According to DFT-HSE06, C at an interstitial site in monoclinic HfO2 (μ_tot(q = -3) = 1 μB, μ_tot(q = -4) = 0 μB, q = -4 in a metastable atomic configuration) (remark: one charge is never the lowest (negative U); the same atoms are lower as another defect; such energies were too low in their lab check) has an E_abs for electron photoemission to the conduction band from q = -4 (vertical) of 2.85 eV.